Calculated properties

| crystal | symmetry | case | theory | remark | result |
|---|---|---|---|---|---|
| 4H-carborundum | - | Si_C–As_Si, 4H polytype, charge 0, spin 1/2, on the hexagonal site of C and the quasi-cubic site of Si, about Cs symmetry, nucleus: Si with 3 Si at 2.16 to 2.18 Å and 1 As at 2.21 Å, part of the defect, 2.21 Å from the atom with the most spin | HSE06 hybrid DFT | this charge is never the stable one; rough, as it's sensitive to the k-mesh; the isotropic part lacks core polarization | isotropic hyperfine constant a(²⁹Si) -24.3 MHz; anisotropic ²⁹Si hyperfine constant b (A∥ = a + 2b) -1.24 MHz |
| 6-atom Zn cluster on a free-standing MoS2 monolayer with 1/16 of the top-layer S atoms removed | - | unreacted with the surface | HSE06+D3(BJ)//r2SCAN+rVV10 | the same calculation in r2SCAN+rVV10 missed its lab check; only one of the forms has an atom in the vacancy; a larger cell may hold a lower, longer shape | E_upright/heaped − E_flat -1.20 eV |
| aqueous-phase reaction of H2O with SiF3-SiH2OH (Si cluster model) that breaks the Si-Si bond | - | model with 3 extra explicit waters, reacting associatively in pure water | r2SCAN-D4/SMD//B3LYP-D4 | this method missed its lab check | reactant-complex free energy at 25 °C, referenced to the free reactants 10.7 kJ/mol; ΔG_TS1 referenced to the separate reactants (Si–O bond making and H transfer, T = 25 °C) 22.5 kJ/mol; G(first intermediate, adduct) − G(separated reactants) at 25 °C -1.5 kJ/mol; free energy of the Si–Si cleavage transition state TS2 at 25 °C relative to the reactants at infinite separation 88.8 kJ/mol; second-intermediate free energy referenced to the free reactants (bond broken, entering group bonded to the centre, 25 °C) 62.5 kJ/mol; G(TS3, 2 H transfers) − ΣG(isolated reactants) at 25 °C 86.0 kJ/mol |
| GaN (gallium mononitride) | - | Pt_Ga, -1 charge state with 2 unpaired e⁻ | PBEsol (partly with r2SCAN force constants) + T-matrix | not checked against measurements; the defect's scattering is probably a little low; a charged defect's resonance can depend on the cell's size; leaves out scattering by the defect's spin or reorientation | lowest phonon scattering resonance frequency (sharp or broad) from phase-shift analysis 1.3 THz |
| hydroxylated (-111)-oriented monoclinic HfO2 surface with 2.3 × 10¹⁴ terminal and 2.3 × 10¹⁴ bridging OH per cm² | - | band of the O-H stretch of hydrogen-bonded OH bonded to two Hf (one mode per cell) at the reacting site before the step O-H* + AlEt3 → O-AlEt2* + C2H6, supercell cross-section 1.3 nm² | DFT (PBEsol) | not checked against measurements; rough, from few k-points | IR intensity per cell summed over both in-plane directions 2500 km/mol |
| amorphous Ga-Zn oxide (Ga:Zn = 5:1) | - | O atom (bonded to 3 Ga; 2.23 Å from the defect) at an O vacancy holding one H (charge +1; as H on metal; the missing O was bonded to 3 Ga; nearest metals Ga at 1.9 Å, Ga at 2.0 Å, Ga at 2.3 Å, Ga at 3.4 Å and Ga at 3.4 Å) | LAK on r2SCAN geometries | such values missed their lab check; a learned potential made the glass | ¹⁷O NMR quadrupolar coupling parameter C_Q 4.78 MHz |
| As dangling bond (backed by two Ga and one As) with S in place of the As near the interface of Al2O3 on As-terminated GaAs(001) | - | site in GaAs, distance to interface 2 = 1.2 Å, lower (001) face with As termination, next to Al2O3 | HSE06 hybrid DFT | one site in one model; shallow levels aren't counted | charge state with minimum formation energy at the GaAs VBM 0.00 e; thermodynamically stable charge state at E_F = E_CBM in GaAs -2 e |
| Pca2_1 Hf0.5Zr0.5O2(001) ferroelectric capacitor with Si-terminated CoSi2(001) electrodes under short-circuit boundary conditions | - | 8 cation planes thick, ordered alloy, fluorite-type CoSi2 strained to fit the film, abrupt single-domain model, polarization counted from cubic fluorite, with 1 O added for each outermost cation at its top interface, polarized toward the top interface | r2SCAN+rVV10 | not checked against measurements; the electrode is strained by up to 5.1%; an electrode reconstructed | out-of-plane polarization at the film center normalized to the bulk value 95 % |
| acid hydrolysis of the Ge–N bond by aqueous H3O⁺ in the GeF3-NHGe(OH)3 cluster model of an oxidized germanium nitride surface | - | plus 3 explicit H2O, etchant conc. 1 M, proceeding associatively | ωB97M-V/C-PCM//B3LYP-D4 | this method missed its lab check; probably too high, as the hydronium must stay beside the bond | Δ‡G at 25 °C (greatest increase from the reactants or any preceding local minimum, counting those off the path) 54.6 kJ/mol; log10(k_Eyring/s⁻¹) per bond at 25 °C with 1 mol/L etchant 3.2 |
| bare Ge(100) p(2×2) surface with tilted dimers | - | C atom (bonded to 3 H and N; one of 6 alike) of intact adsorbed HfCp(NMe2)3, at a coverage of 0.78/nm² | PBEsol ΔSCF on r2SCAN+rVV10 geometries | its lab check passed, but had no case like this; partly dissociated, with a bond stretched by over 18% | C 1s core ionization energy (relative to the vacuum level of the surface with no adsorbate, calibrated using one experimental peak) 290.35 eV |
| one Mg adatom at the A step of Rh(111), the step with a square microfacet | - | - | DFT (PBEsol) | - | relative energy of the lower-edge step site (terrace = 0) -0.885 eV |
| bare MgO(100) surface | - | one impact of a neutral 35 eV Ar atom, incident along the normal, aimed at a point 0.1 Å from the highest Mg atom, on a line that passes 0.10 Å from Mg at the top and 0.09 Å from O 2.1 Å below the top, slab at 0 K, at the moment of the greatest force on the projectile | r2SCAN+rVV10 on r2SCAN geometries | not checked against measurements; one trajectory, not a mean | potential energy V (zero for the slab at rest with the projectile far away) 15.45 eV |
| indium zinc oxide (amorphous, 2 In per 1 Zn) | - | O atom (bonded to 1 In and 2 Zn; 2.92 Å from the defect) at interstitial H (charge +1; as a hydroxyl; nearest metals Zn at 2.5 Å, In at 2.6 Å, In at 2.6 Å, Zn at 2.7 Å and In at 2.8 Å) | HSE06 on r2SCAN geometries | such values missed their lab check; a learned potential made the glass | ¹⁷O NMR quadrupolar coupling parameter C_Q 4.09 MHz |
| (111) surface of nickel with one adatom | - | reaction NiCl2* + TMEDA(g) → NiCl2(TMEDA)* (TMEDA = tetramethylethylenediamine) at the added Ni atom (originally bonded to 3 Ni), 1.30 nm^2 surface supercell | RPBE//r2SCAN+rVV10 | not checked against measurements; a state may be metastable | ΔE_rxn for the ligand-uptake step 0.45 eV |
| thermal ALD of cobalt on a Co(0001) surface from Co(iPr-amd)2 (iPr-amd = N,N'-diisopropylacetamidinate) followed by N2O | - | doses: 10 Pa for 2 s then 100 Pa for 10 s, with 5 s purges, iPr-amd: N,N'-diisopropylacetamidinate | a mean-field microkinetic model on r2SCAN+rVV10//rev-vdW-DF2 (worse than guessing on published processes) | this model missed its lab check; the precursor already loosens a ligand as it lands; the model has no sink for the precursor's carbon, so any that stays limits growth; the precursor may be bound too weakly, as this method favours another spin; saturation is unsure, as dense layers rebuild the surface; no growth of Co, with solid C favoured; that may be false, as this functional puts deposition too far uphill | net Co gain per ALD cycle at a substrate temperature of 100 °C 0.00 atoms/nm²; net Co gain per ALD cycle at a substrate temperature of 200 °C 0.00 atoms/nm² |
| Cu (copper) | #225 | periodically ordered alloy containing 1 Mg_Cu per 16 Cu lattice sites, neutral Cu15Mg cell with Im-3m symmetry, [110] tension, lateral contraction and shears free to relax | RPBE | not checked against measurements; earlier instabilities weren't tested | ideal tensile strength σ_ideal at the first Cauchy stress maximum 3.82 GPa; nominal tensile strain at the stress maximum 7.5 %; change in ideal tensile strength relative to the pure host -13.9 % |